zinc-blende InP (F$\bar{4}$3m), C$_{\mathrm{P}}$, charge state -1
functional: r2SCAN
C–In distance to the 4 nearest In neighbors: 2.24 Å
harmonic carbon–indium stretch constant for the 4 closest indium atoms: 7.0 eV/Å²

dissociative attachment of a free electron to SnClI$_3$ (gas phase, products SnI$_3$⁻ and Cl)
functional: CCSD(T)//ωB97X-D3(BJ)
remark: not checked against measurements
0 K thermochemical limit for the reaction: -0.51 eV

gas-phase reaction InMe2(NEt2) → InMe2 + NEt2
functional: ωB97M(2)//PBE0-D3(BJ)
remark: not checked against measurements
bond dissociation enthalpy at 298 K: 268.5 kJ/mol

tetragonal ZrO$_2$:Si (P42/nmc, Si at 6.25% of cations), epitaxially strained to the (111) plane of the polar phase at +3% biaxial strain, in its own lowest-energy orientation, single Zr$_{30}$Si$_2$O$_{64}$ SQS
functional: r2SCAN+rVV10
remark: this method missed its lab check; the tetragonal cell is distorted, and is tetragonal only on average
excess energy over the monoclinic thin film: -41.5 meV per formula unit

amorphous In-Ga-Zn oxide (In:Ga:Zn = 1:2:1), Zn atom (neighbours O at 1.94, 1.96, 1.97 and 2.31 Å; H at 1.69 Å; nearest metal Zn at 3.10 Å; 1.69 Å from the defect) at interstitial H (charge 0; as H on metal; nearest metals Zn at 1.7 Å, Zn at 2.6 Å, Ga at 2.9 Å, Ga at 3.2 Å and Zn at 3.3 Å)
functional: LAK on r2SCAN geometries
remark: a learned potential made the glass; the structure isn't a minimum in HSE06; the isotropic part lacks core polarization; this form is never the stable one in HSE06
zinc-67 isotropic hyperfine constant: -18.3 MHz
⁶⁷Zn hyperfine coupling A$_{xx}$ (smallest-magnitude principal value): 5.3 MHz
principal ⁶⁷Zn hyperfine coupling constant of intermediate magnitude: -23.7 MHz
⁶⁷Zn hyperfine principal value (largest in magnitude): -36.5 MHz

the gas-phase abstraction Ru(EtCp)(dmpd) + OH → Ru(CH3C(CH2)CHC(CH2)CH2)(EtCp) + H2O, dmpd: 2,4-dimethylpentadienyl
functional: ωB97M-V//ωB97X-D3(BJ)
remark: this method missed its lab check on transition metals' reaction enthalpies
enthalpy of reaction at 298 K: -93.2 kJ/mol
Gibbs free energy of reaction at 100 °C and 1 bar: -98.4 kJ/mol
Gibbs free energy of reaction at 200 °C and 1 bar: -99.3 kJ/mol
Gibbs free energy of reaction at 300 °C and 1 bar: -100.1 kJ/mol
Gibbs free energy of reaction at 400 °C and 1 bar: -100.8 kJ/mol

one Ca adatom on free-standing monolayer h-BN with a four-atom hole (one N and its three neighbours) whose 6 rim atoms are replaced by O
functional: HSE06+rVV10 on r2SCAN+rVV10 geometries
remark: the same calculation in r2SCAN+rVV10 missed its lab check
adsorption energy at the most stable site, relative to the isolated atom (positive = bound): 1.14 eV
ΔE$_{min}$ (ref. adatom on pristine sheet): -0.92 eV

amorphous Ga2O3, Ga atom (with a share of the trapped electrons; neighbours O at 1.88, 1.94 and 1.95 Å; nearest metal Ga at 2.43 Å; 3.97 Å from the defect) at interstitial H (charge -1; as a hydroxyl; nearest metals Ga at 2.4 Å, Ga at 2.4 Å, Ga at 2.5 Å, Ga at 2.8 Å and Ga at 3.2 Å)
functional: r2SCAN
remark: not checked against measurements; a learned potential made the glass; metals trap two of the electrons, and in HSE06 such forms are almost never as stable as charge +1; includes a lasting rearrangement of the glass; without the cell's charged background, about 0.2 eV higher per unit of positive charge; with the core hole its sign may differ
initial-state Ga 1s binding energy relative to the average for gallium in the defect-free film: -0.46 eV
change in the atom's initial-state Ga 1s binding energy on introducing the defect: -0.13 eV

elementary step CH$_3$NC(CH$_3$)NCH* + O* → CH$_3$NC(CH$_3$)NC* + OH* on Ru(0001)
functional: rev-vdW-DF2
remark: not checked against measurements
ΔE of reaction with adsorbates at infinite separation: 0.61 eV

dissociative attachment of a free electron to WF$_4$(NH$_2$) (gas phase, products WF$_3$(NH$_2$)⁻ and F)
functional: PBE0-D3(BJ)//ωB97X-D3(BJ)
remark: not checked against measurements
0 K thermochemical limit for the reaction: 3.99 eV

the aqueous cleavage of the Sb-O bond of Sb(OH)2-OSb(OH)2 (a cluster model of the native oxide of a III-V compound of Sb) by acid hydrolysis with H3O⁺, 3 further explicit waters, etchant at 1 mol/L, associative path
functional: ωB97M-V/SMD//B3LYP-D4
remark: this method missed its lab check; no saddle was found, so a constrained structure stands in for it; probably too high, as the hydronium must stay beside the bond
ΔE$_{elec}$ of TS4 (Sb–O cleavage) vs. separated reactants: -43.2 kJ/mol

SbCl$_5$ (solid), molecular crystal, space group C2221
functional: r2SCAN-D4//rev-vdW-DF2
remark: the same calculation in rev-vdW-DF2 missed its lab check on differences between like compounds
static sublimation energy without vibrational contributions: 54.9 kJ/mol
heat of sublimation at 298 K: 50.0 kJ/mol
D4 contribution to ΔE$_{sub}$ (static): 36.0 kJ/mol